Formula, Space group, Case, Method, Remark, Result
hexagonal TiB2, P6/mmm, Al substituting for B, r²SCAN, -, partial charge on aluminum from Bader analysis 1.73 e; local magnetic moment on Al 0.0 Bohr magnetons; relaxation volume 11.5 Å^3; d_min(Al-B) 1.94 angstrom; d_min(Al-Ti) 2.45 angstrom
"AlN(10-10), with one NH2 on each top Al and one H on each top N", -, "Al atom (in C3H9AlNO; bonded to O and N, and to 2 N of the surface) of the adsorbed product of the step N-AlMe(OiPr)* + NH3 → N-Al(NH2)(OiPr)* + CH4 (earlier: AlMe2(OiPr) monomer binds at N-H and loses Me as CH4), coverage 1.08 per nm²", r²SCAN on r²SCAN+rVV10 geometries, the product may have lower forms, "ground-state Bader charge of Al 2.43 e; net Bader charge of the core-ionized aluminum atom, core-hole charge included 2.80 e; ΔN_Bader of the adsorbate (core-hole state minus ground state, overestimates charge transfer) 0.38"
"α-Al2O3 (0001) (hydroxylated, bridging OH: 15.3 nm⁻²)", -, "Al atom (bonded to C and 2 Cl, and to O of the surface) of intact adsorbed AlMeCl2, coverage 0.73 per nm²", r²SCAN on r²SCAN+rVV10 geometries, -, "ground-state Bader charge of Al 2.37 e; net Bader charge of the core-ionized aluminum atom, core-hole charge included 2.55 e; ΔN_Bader of the adsorbate (core-hole state minus ground state, overestimates charge transfer) 0.18"
a-SiO2 with OH coverage of 4.1 nm⁻², -, "Al atom (in C4H10Al; bonded to 2 C, and to O of the surface) of reacted AlEt3 (split into C4H10Al (on O) and C2H5 (on Si)), coverage 0.69 per nm²", r²SCAN on r²SCAN+rVV10 geometries, "one small patch, and a learned potential made the glass; the surface is metastable, as it has a lower form; other products may be lower", "ground-state Bader charge of Al 2.29 e; net Bader charge of the core-ionized aluminum atom, core-hole charge included 2.36 e; ΔN_Bader of the adsorbate (core-hole state minus ground state, overestimates charge transfer) 0.21"
clean NiAl(110) surface, -, "surface Al atom (bonded to 6 Ni and 3 Al, and to O of the adsorbate; 0.1 Å above the adsorbate-free surface's top heavy atom) beside intact adsorbed COS, coverage 1.08 per nm²", r²SCAN on r²SCAN+rVV10 geometries, "at best metastable, as a reacted form is lower", "ground-state Bader charge of Al 1.90 e; net Bader charge of the core-ionized aluminum atom, core-hole charge included 0.66 e"
hexagonal SiC, P63mc, "substitutional Al on the Si site at the (6,2) double Shockley stacking fault on the (0001) plane, 4H polytype, Zhdanov numbers counted towards the Si face, charge -1", r²SCAN (VASP), -, "net atomic charge of Al from Bader analysis, site nearest the fault plane 2.3 e; closest aluminum–carbon contact at the position nearest the plane of the fault 1.970 angstrom; off-center displacement of Al at the site closest to the fault plane 0.00 angstrom; Bader charge on Al in the bulk-like region far from the fault 2.3 e; smallest aluminum–carbon separation well away from the fault 1.972 angstrom; off-center displacement of Al far from the fault 0.00 angstrom"
single Al atom on freestanding graphene with a divacancy whose 4 edge carbons each bind a single H, -, where it lands, r²SCAN+rVV10, -, atoms-in-molecules (AIM) charge on Al 0.79 e; Hirshfeld magnetic moment of Al 0.14 Bohr magnetons; net spin magnetization 1 Bohr magnetons; d_min(Al–C) 2.32 angstrom
Al atom inserted into amorphous MgSiO3, -, "charge 0, mean over cells' lowest sites", r²SCAN, a learned potential made the glass; charge or spin leaves the guest in some cells, atoms-in-molecules (AIM) charge on Al 2.59 e; net spin magnetization 1 Bohr magnetons
Al atom inserted into amorphous TiO2, -, "charge +3, mean over cells", r²SCAN, a learned potential made the glass, Bader charge of Al at the start of migration 2.59 e; total spin moment at the initial state (IS) of the hop 0 Bohr magnetons; shortest interatomic distance to Al in the initial state of migration 1.81 angstrom; distortion energy of the amorphous matrix in the initial state of migration 4.34 eV
Al atom inserted into amorphous In2O3, -, "charge +3, mean over cells", r²SCAN, a learned potential made the glass, Bader charge of Al at the start of migration 2.57 e; total spin moment at the initial state (IS) of the hop 0 Bohr magnetons; shortest interatomic distance to Al in the initial state of migration 1.79 angstrom; distortion energy of the amorphous matrix in the initial state of migration 5.32 eV
cubic Ge, Fd-3m, "Al substituting for Ge at the (111) coherent twin boundary, charge 0, with its carrier, as in a heavily doped crystal", r²SCAN (VASP), -, "net atomic charge of Al from Bader analysis, site nearest the fault plane 1.8 e; closest aluminum–germanium contact at the position nearest the plane of the fault 2.456 angstrom; off-center displacement of Al at the site closest to the fault plane 0.01 angstrom; Bader charge on Al in the bulk-like region far from the fault 1.8 e; smallest aluminum–germanium separation well away from the fault 2.452 angstrom; off-center displacement of Al far from the fault 0.00 angstrom"
cubic AlIr, Pm-3m, "aluminum on an iridium site at an antiphase domain boundary lying on (110), with a shift of 1/2[1-11], after sliding sideways from the ideal structure", r²SCAN, -, "net atomic charge of Al from Bader analysis, site nearest the fault plane 1.49 e; nearest-neighbor distance of Al on the site nearest the fault plane 2.641 angstrom; Bader charge on Al in the bulk-like region far from the fault 1.58 e; dNN(Al) far from the fault 2.641 angstrom; V_rel (far from the fault) 2.4 Å^3"
trigonal V2N, P-31m, Al interstitial, r²SCAN, -, partial charge on aluminum from Bader analysis 0.53 e; local magnetic moment on Al 0.0 Bohr magnetons; relaxation volume 17.3 Å^3; d_min(Al-V) 2.19 angstrom
bare Cu(111) surface, -, "Al atom (bonded to 2 C, and to 3 Cu of the surface) of intact adsorbed AlHMe2, coverage 1.14 per nm²", r²SCAN on r²SCAN+rVV10 geometries, -, "ground-state Bader charge of Al 2.14 e; net Bader charge of the core-ionized aluminum atom, core-hole charge included 1.56 e; ΔN_Bader of the adsorbate (core-hole state minus ground state, overestimates charge transfer) 1.24"
one aluminum atom on free-standing monolayer 1H-WS2 with oxygen in place of one sulfur of the upper face, -, where it lands from above, r²SCAN+rVV10, -, atoms-in-molecules (AIM) charge on Al 1.02 e; d_min(Al–O) 1.86 angstrom
Al atom inserted into amorphous SnO2, -, "charge +3, mean over cells", r²SCAN, a learned potential made the glass, Bader charge of Al at the start of migration 2.59 e; total spin moment at the initial state (IS) of the hop 0 Bohr magnetons; shortest interatomic distance to Al in the initial state of migration 1.80 angstrom; distortion energy of the amorphous matrix in the initial state of migration 4.29 eV
tetragonal TaTiN2, I41/amd, "Al substituting for Ta, an ordered alloy", r²SCAN, -, partial charge on aluminum from Bader analysis 2.54 e; local magnetic moment on Al 0.0 Bohr magnetons; relaxation volume -3.9 Å^3; d_min(Al-N) 1.98 angstrom
cubic Al2Pt, Fm-3m, fluorite-type structure, r²SCAN, -, Bader charge of Al (on the site beside 4 Pt and 6 Al) 1.93 e; Bader charge of Pt (on the site beside 8 Al) -3.86 e
monoclinic ZnGaInO4, P2/m, "Al–O complex (Al_Ga–O_i), Ga and Zn ordered in rows, charge -2, atom: Al with 5 O at 1.74 to 2.12 Å, part of the defect", r²SCAN, -, ground-state Bader charge of Al 2.50 e
"p(2×1)-O/Mo(110) (0.5 ML, threefold hollow)", -, "Al atom (bonded to 2 C and Cl, and to O of the surface) of intact adsorbed AlMe2Cl, coverage 0.89 per nm²", r²SCAN on r²SCAN+rVV10 geometries, "at best metastable, as a reacted form is lower", "ground-state Bader charge of Al 2.31 e; net Bader charge of the core-ionized aluminum atom, core-hole charge included 2.41 e; ΔN_Bader of the adsorbate (core-hole state minus ground state, overestimates charge transfer) 0.40"
hexagonal NbN, P-6m2, Al substituting for N, r²SCAN, -, partial charge on aluminum from Bader analysis 1.42 e; local magnetic moment on Al 0.0 Bohr magnetons; relaxation volume 12.8 Å^3; d_min(Al-Nb) 2.37 angstrom; d_min(Al-N) 2.93 angstrom
Al atom inserted into amorphous W2C, -, "relaxed from the largest voids, mean over sites", r²SCAN, a learned potential made the glass, "Al Bader charge at the local minimum 2.11 e; volume of the Bader basin of Al at its resting site 4.8 Å^3; μ(Al) at the equilibrium site 0.0 Bohr magnetons; shortest Al–X distance (X = any atom), relaxed geometry 2.03 angstrom"
bare Ru(0001) surface, -, "Al atom (in C2H6Al; bonded to 2 C, and to 3 Ru of the surface) of the adsorbed product of the step AlMe3 → AlMe2* + Me*, coverage 0.99 per nm²", r²SCAN on r²SCAN+rVV10 geometries, the product may have lower forms, "ground-state Bader charge of Al 2.03 e; net Bader charge of the core-ionized aluminum atom, core-hole charge included 1.23 e; ΔN_Bader of the adsorbate (core-hole state minus ground state, overestimates charge transfer) 1.55"
cubic Rh, Fm-3m, substitutional Al on the Rh site at the maximum of the generalized stacking fault energy (GSFE) curve for 1/6[11-2] slip on the (111) plane, r²SCAN, -, "net atomic charge of Al from Bader analysis, site nearest the fault plane 2.08 e; nearest-neighbor distance of Al on the site nearest the fault plane 2.617 angstrom; Bader charge on Al in the bulk-like region far from the fault 2.12 e; dNN(Al) far from the fault 2.673 angstrom; V_rel (far from the fault) -0.2 Å^3"
"one Al atom on free-standing monolayer 1H-MoS2 with one S vacancy in the top face, under 6% biaxial tensile strain", -, where it lands from below, r²SCAN+rVV10, -, atoms-in-molecules (AIM) charge on Al 1.00 e; Hirshfeld magnetic moment of Al 0.01 Bohr magnetons; net spin magnetization 1 Bohr magnetons; d_min(Al–S) 2.55 angstrom; d_min(Al–Mo) 3.11 angstrom
monoclinic HfO2, -, "Al–Al complex (Al_Hf–Al_Hf), charge -2, atom: Al with 6 O at 1.87 to 2.21 Å, part of the defect", r²SCAN, -, ground-state Bader charge of Al 2.52 e
orthorhombic Mo2C, Pbcn, Al interstitial, r²SCAN, -, partial charge on aluminum from Bader analysis 1.63 e; local magnetic moment on Al 0.0 Bohr magnetons; relaxation volume 14.3 Å^3; d_min(Al-C) 2.26 angstrom; d_min(Al-Mo) 2.37 angstrom
adsorbate-free (111) surface of CoSi2 with Si/Co/Si as its top three atomic layers, -, "Al atom (in CH3AlCl; bonded to C and Cl, and to Co and 2 Si of the surface) of reacted AlMe2Cl (split into CH3AlCl (on Co and Si) and CH3 (on Si)), coverage 0.91 per nm²", r²SCAN on r²SCAN+rVV10 geometries, other products may be lower, "ground-state Bader charge of Al 2.07 e; net Bader charge of the core-ionized aluminum atom, core-hole charge included 1.19 e; ΔN_Bader of the adsorbate (core-hole state minus ground state, overestimates charge transfer) 1.62"
bare Al(111), -, "surface Al atom (bonded to 6 Al, and to N of the adsorbate; 0.6 Å above the adsorbate-free surface's top heavy atom; one of 2 alike) beside intact adsorbed Hf(NMe2)4, coverage 0.91 per nm²", r²SCAN on r²SCAN+rVV10 geometries, -, "ground-state Bader charge of Al 0.78 e; net Bader charge of the core-ionized aluminum atom, core-hole charge included -0.38 e"
clean RuAl(110) surface, -, "surface Al atom (bonded to 6 Ru and 2 Al, and to N and Ta of the adsorbate; 0.2 Å above the adsorbate-free surface's top heavy atom) beside reacted Ta(NMe2)5 (split into C8H24N4Ta (on Al and Ru), C2H5N (on Al and Ru) and H (on Ru)), coverage 1.00 per nm²", r²SCAN on r²SCAN+rVV10 geometries, other products may be lower, "ground-state Bader charge of Al 1.87 e; net Bader charge of the core-ionized aluminum atom, core-hole charge included 0.60 e"
"Si(100)-(2×1), with one Cl on each dimer atom", -, "Al atom (in C4H10AlO; bonded to O and C, and to Cl of the surface) of reacted AlMe2(OiPr) (split into C4H10AlClO (with Cl from the slab, with no bond to the surface) and CH3 (on Si)), coverage 0.85 per nm²", r²SCAN on r²SCAN+rVV10 geometries, other products may be lower, "ground-state Bader charge of Al 2.33 e; net Bader charge of the core-ionized aluminum atom, core-hole charge included 2.48 e; ΔN_Bader of the adsorbate (core-hole state minus ground state, overestimates charge transfer) 0.33"
one Al atom on free-standing monolayer 1T-HfS2 with one S vacancy in the upper face, -, where it lands from below, r²SCAN+rVV10, -, atoms-in-molecules (AIM) charge on Al 0.96 e; Hirshfeld magnetic moment of Al 0.00 Bohr magnetons; net spin magnetization 1 Bohr magnetons; d_min(Al–S) 2.61 angstrom